First-principles data

| Formula | Theory | Remark | Φ$_{Bn}$ [eV] | Φ$_{Bp}$ [eV] |
|---|---|---|---|---|
| Fm-3m Pt(111) on Immm Sr2PdO3(001), fit 2 | r²SCAN+rVV10 with HSE06 band edges | this method failed a lab check: a barrier's change between two metals on one substrate | 1.03 | 1.00 |